DFT results

compound & space group & system & functional & remark & result & experiment \\
\hline
CaIn$_2$As & P4/mmm, no. 123 & - & PBEsol & without LO-TO splitting & maximum zone-center phonon frequency (no LO-TO splitting) 181 cm⁻¹ & - \\
CsAgGeF$_6$ & P312, no. 149 & - & PBEsol & without LO-TO splitting & maximum zone-center phonon frequency (no LO-TO splitting) 572 cm⁻¹ & - \\
NpCl3 & P63/m & - & PBEsol+SOC & doubtful & calculated band-gap energy 0.00 eV & - \\
wurtzite mercury selenide & - & - & r2SCAN & - & density 7.808 g/cm^3; ⟨d$_{NN}$⟩ 2.680 Å; unit-cell parameter a 4.378 Å; c lattice constant 7.163 Å; avg. NN distance at the Se site (4 neighbors) 2.683 Å & HgSe (sphalerite, F-43m): density 8.25 g/cm³ \\
C$_2$H$_8$Cl$_2$N$_4$Te$_2$Zn & P$\bar{1}$, no. 2 & - & r2SCAN+D3(BJ) & doubtful & electron effective mass m* 2.40 m₀ & - \\
Cu$_4$Zn$_2$SiGeS$_8$ & C2, no. 5 & +3% strain along the [010] axis, no transverse cell relaxation & PBEsol & - & electron effective mass m* 0.17 m₀ & - \\
Ba$_3$Mg$_2$Cu$_2$Bi$_4$ & P$\bar{3}$m1, no. 164 & +1% equibiaxial strain in (0001) & HSE06 & - & calculated band-gap energy 0.50 eV & - \\
WNi2Ga & P4/mmm & - & MS2 & - & volume 12.2 A^3/atom & - \\